In2PSb (space group R3m, no. 160) / DFT (LDA) (remark: without LO-TO splitting) / highest zone-center phonon: 303 cm-1